DFT results

Calculations on the ligand transfer F* + Sn(acac)2 → acac* + SnF(acac), which hands acac to a top Al atom (originally bonded to 5 F) on amorphous AlF3 (a-AlF3) (A = 1.39 nm² per surface cell) with RPBE//r2SCAN+rVV10 (remark: not checked against measurements; one site of one small amorphous model) yield a ΔE of the deepest bound state found vs. the separated reactants of -1.32 eV and a ΔE_rxn from the most strongly bound state found to the separated products of 0.95 eV.